Calculated properties

amorphous InGaZnO4, Ga atom (bonded to 5 O at 1.90 to 2.00 Å), defect-free, quenched sample 2 by HSE06 on r2SCAN geometries (remark: such values missed their lab check; a learned potential made the glass; the sign means little, as η is near 1) => quadrupole coupling C_Q of ⁷¹Ga 10.4 MHz
amorphous-phase Ga₂O₃, Ga atom (bonded to 5 O at 1.92 to 1.97 Å), defect-free quenched configuration #4 by r2SCAN (remark: such values missed their lab check; a learned potential made the glass) => quadrupole coupling C_Q of ⁷¹Ga 16.3 MHz, field-gradient asymmetry η 0.37
amorphous oxide with a metal composition of In:Ga:Zn = 1:3:2, Ga atom (bonded to 4 O; 2.39 Å from the defect) at interstitial H (charge -1; as a hydroxyl; nearest metals Ga at 2.4 Å, Ga at 2.5 Å, Ga at 2.5 Å, Ga at 2.7 Å and In at 3.3 Å) by LAK on r2SCAN geometries (remark: such values missed their lab check; a learned potential made the glass; it may ionize in a larger cell; metals trap two of the electrons, and in HSE06 such forms are almost never as stable as charge +1; the sign means little, as η is near 1) => quadrupole coupling C_Q of ⁷¹Ga 15.9 MHz
amorphous oxide with a metal composition of In:Ga:Zn = 3:2:1, Ga atom (with a share of the trapped electrons; neighbours O at 1.85, 1.89 and 1.92 Å; nearest metal In at 2.69 Å; 1.4 Å from the defect) at an O vacancy (charge 0; the missing O was bonded to 3 In and 1 Ga; nearest metals Ga at 1.4 Å, In at 1.8 Å, In at 2.3 Å, In at 2.9 Å and Ga at 3.7 Å) by HSE06 on r2SCAN geometries (remark: such values missed their lab check; a learned potential made the glass; the structure isn't a minimum in HSE06) => quadrupole coupling C_Q of ⁷¹Ga -15.5 MHz, field-gradient asymmetry η 0.41